Calculated properties

zinc-blende SiGe (F-43m) was studied in mBJ, where its calculated energy gap equals 1.17 eV. Experiment gives Si0.5Ge0.5 (alloy, amorphous) an optical gap of 1.43 eV (film, hydrogenated a-Si,Ge:H, about 50 at.% Ge, magnetron sputtered, Tauc plot).